Simulation summary

compound	symmetry	system	method	remark	result
In2SeS	-	two-dimensional structure, bilayer, parallel stacking, S above a hollow site	rev-vdW-DF2	doubtful	electron affinity 4.83 eV
TiTaMo4	F-43m	-	PBEsol	-	density of states within about 0.4 eV of the Fermi level 0.816 states/eV per atom
Zr2Ti2Mn3Rh	P4/mmm	4/4 SL	PBEsol	doubtful: it relaxed to a cell whose proportions differ from the given one's by over 8%	magnetic moment 0.14 μB/atom
ReWTe4	P-6m2	1/1 SL	LDA (VWN)	-	density of states within about 0.4 eV of the Fermi level 0.561 states/eV per atom; largest spin moment on one atom 0.000 μB
FeB-type TiSi	Pnma	-	optB86b-vdW	-	density of states within about 0.4 eV of the Fermi level 0.420 states/eV per atom
Zr4TeSSe6	Pm	-	rev-vdW-DF2	-	volume 26.1 Å³/atom
γ-MoC	P-6m2	-	optB88-vdW	-	density of states within about 0.4 eV of the Fermi level 0.239 states/eV per atom
Mo4AlRuN2	P-6m2	1/1 SL	PBEsol+SOC	-	density of states within about 0.4 eV of the Fermi level 0.693 states/eV per atom
AgAuAl2	Pm	1/1 SL	r²SCAN	-	density of states within about 0.4 eV of the Fermi level 0.215 states/eV per atom
MgAt2	I-42d	-	r²SCAN	-	volume 46.1 Å³/atom
Dy2VAsO8	I-4m2	1/1 SL	HSEsol	-	largest spin moment on one atom 4.944 μB
Hf3Zr3FeSe2	P-62m	1/1 SL	SCAN+rVV10	-	density of states within about 0.4 eV of the Fermi level 0.699 states/eV per atom